Computed values

According to r2SCAN+rVV10, the (101̄0) facet of Ni₂Si (P6̄2m, hexagonal) (16.6 Å thick layer) has a work function φ of 5.06 eV. When Ni2Si (Pnma) is measured, the work function is 4.94 eV.
At the r²SCAN level, Cu₆Pt₂Mn (C2/m, monoclinic) (remark: not the ground state) shows a length of lattice vector a of 11.09 Å, a b of 3.666 Å, a c-axis length of 5.926 Å, a ρ of 11.99 g/cm^3, a ⟨dNN⟩ of 2.546 Å and a β (conventional cell) of 108.2 degrees.
According to WC, Pd substituting for V in tetragonal LaVO4 (I41/amd) (1 in 6) (remark: doubtful: it includes the strain energy of another functional's geometry) has a ΔE_sub of 10.99 eV.
At the GGA-PBEsol level, Zr₄HfC₄ (I4/m, tetragonal) shows a heat of formation of -0.88 eV atom⁻¹.
At the EAM (force field) level, Mo6Ag (Fmmm) (remark: without LO-TO splitting) shows a highest Γ-point phonon frequency of 282 cm⁻¹.
At the GGA-PBEsol level, Hf5ZnSb3 (P63/mcm) shows a near-Fermi-level density of states (DOS, window half-width ≈ 0.4 eV) of 0.468 states/eV per atom.
At the r²SCAN level, CoIrTi (P6₃/mmc, hexagonal) shows a cell volume per atom of 13.0 Å^3/atom.
According to optB86b-vdW, beta-LiSn (I41/amd) (remark: doubtful: it includes the strain energy of another functional's geometry) has a heat of formation of -0.36 eV atom⁻¹. In experiments on LiSn (ζ), the formation enthalpy is -70.2 kJ/mol.